Computed values

WIrRh2 [Cmcm]
functional: LAK
remark: doubtful: it includes the strain energy of another functional's geometry
energy of mixing from WIr3 and WRh3 in the P63/mmc structure: -14.68 meV/atom